Computed values

Task: estimate the LDA result for Br2CdI2Pb (space group C2/m) (+2.25% shear strain between [010] and [001]).
Answer: lowest optical-branch frequency at the BZ center (negative for an imaginary mode) 32.44 cm^-1

Task: estimate the r2SCAN result for Ru2Sc3Tl (space group P4/mmm).
Answer: lowest optical-branch frequency at the BZ center (negative for an imaginary mode) 65.47 cm^-1

Q: What does PBEsol give for Pt2SrZr2 (space group I4/mmm)?
A: The lowest optical-branch frequency at the BZ center (negative for an imaginary mode) is 97.63 cm^-1, the ρph(300 K) in the ab plane is 17.48 micro-ohm cm, the phonon-limited electrical resistivity ρc at 300 K is 27.74 micro-ohm cm, the electron-phonon coupling constant λ is 0.226 and the electron mean free path λ (300 K) is 10.62 nm.

Task: estimate the PBEsol result for BiK2Li4Sb (space group Pmm2) (-2.25% uniaxial strain along [001], other dimensions held).
Answer: lowest optical-branch frequency at the BZ center (negative for an imaginary mode) 63.91 cm^-1

Task: estimate the PET-OMAD-S (machine-learned potential) result for eta-AuSn4 (space group Ccce) (-0.8% uniaxial strain along [100]).
Answer: lowest optical-branch frequency at the BZ center (negative for an imaginary mode) 34.42 cm^-1

Task: estimate the PBEsol result for RbPbIrH6 (space group P3m1).
Answer: lowest optical-branch frequency at the BZ center (negative for an imaginary mode) 56.95 cm^-1, relative permittivity εr (electronic contribution, averaged over directions) 5.405, polarization-averaged long-wavelength refractive index 2.325 and birefringence n∥ − n⊥ relative to the optic axis -0.568

Q: What does PET-MAD-S 1.6 (machine-learned potential) give for In2SnTe5 (space group P1)?
A: The lowest optical-branch frequency at the BZ center (negative for an imaginary mode) is 32.47 cm^-1.

Task: estimate the r2SCAN result for InN2Sc (space group P4/nmm).
Answer: lowest optical-branch frequency at the BZ center (negative for an imaginary mode) 118.8 cm^-1, directionally averaged lattice thermal conductivity κL at 300 K 14.28 W m⁻¹ K⁻¹, basal-plane (⊥ c) lattice thermal conductivity at T = 300 K 16.08 W m⁻¹ K⁻¹, c-axis lattice thermal conductivity at 300 K 10.68 W m⁻¹ K⁻¹ and κl,avg (300 K, no isotope scattering) 14.30 W m⁻¹ K⁻¹

Q: What does HSE06 give for AlInIr2 (space group P4/mmm)?
A: The lowest optical-branch frequency at the BZ center (negative for an imaginary mode) is 84.49 cm^-1.

Q: What does PBEsol give for HgIn4SSb4 (space group R3m)?
A: The lowest optical-branch frequency at the BZ center (negative for an imaginary mode) is 16.59 cm^-1.

Q: What does PET-OMat-S (machine-learned potential) give for NiAs-type AlAs (space group P63/mmc) (+2% uniaxial strain along [0001], other dimensions held)?
A: The lowest optical-branch frequency at the BZ center (negative for an imaginary mode) is 133.5 cm^-1.

Q: What does r2SCAN give for SrRhF6 (space group R-3)?
A: The lowest optical-branch frequency at the BZ center (negative for an imaginary mode) is 97.39 cm^-1.